At the HSE06 level, a neutral O vacancy (next to 3 Mg and 1 Sn) in Mg4SnSiO8 in C2/m (28-atom cell) shows a mean outward NN displacement Δr around the defect of -0.002 angstrom and a greatest distance moved by any host atom of 0.292 angstrom.